Simulation summary

[GGA-PBE] beryllium (Be) [P6₃/mmc]: minimum optical phonon frequency ω_min at the Γ point (imaginary modes negative) = 470.6 1/cm
[HSE] Y2ScAlN4 [R-3m]: calculated lowest direct bandgap = 2.370 eV
[LAK] YPt₄B [P6/mmm], constrained to the YNi₄B lattice: average DOS within approximately ±0.4 eV of the Fermi level = 0.262 states/eV per atom
[DFT-LDA] InYAl₄N₆ [Cm] (remark: doubtful: it includes the strain energy of another functional's geometry): formation enthalpy = -1.36 eV atom⁻¹
[r²SCAN] MoSeTe, 2D sheet (remark: doubtful): EA = 4.21 eV
[GGA-PBE] HfWN₂ [P-6], (0001) plane strained biaxially by +2.4%: average DOS within approximately ±0.4 eV of the Fermi level = 0.171 states/eV per atom, average in-plane stress (tensile positive) = 13.43 GPa
[GGA-PBE] CaV₂As₂ [P-3m1], (0001) plane strained biaxially by +0.75%: a = 3.974 Å, unit-cell parameter c = 7.273 Å, density = 4.872 g/cm³, mean nearest-neighbour distance = 2.587 Å, minimum distance from Ca to its nearest neighbors = 2.974 Å, largest Ca–ligand distance in the first coordination shell = 2.974 Å
[GGA-PBE] AlB2-type zirconium diboride (remark: without LO-TO splitting): ω_max(Γ) = 772 1/cm